{"formula": "Al₂Ga₃P₅", "sg": "Cm", "case": "Gaᵢ×, calculated in a cell of 30 atoms", "xc": "PBE", "calculated widest gap near the Fermi level [eV]": 1.070, "calculated gap between filled and empty levels [eV]": 0.000}
{"formula": "smithsonite (ZnCO₃)", "sg": "R-3c", "case": "V(C)×, calculated in a cell of 40 atoms", "xc": "HSEsol", "calculated widest gap near the Fermi level [eV]": 2.263, "calculated gap between filled and empty levels [eV]": 1.298, "net spin moment of the cell [μB]": 4, "largest spin moment on one atom [μB]": 1.075}
{"formula": "Mg3Al2O6", "sg": "R3m", "xc": "PBE0", "calculated widest gap near the Fermi level [eV]": 6.057, "calculated gap between filled and empty levels [eV]": 6.057}
{"formula": "CdPb₂S₂Se", "sg": "P3m1", "xc": "PBE", "calculated widest gap near the Fermi level [eV]": 0.668, "calculated gap between filled and empty levels [eV]": 0.668}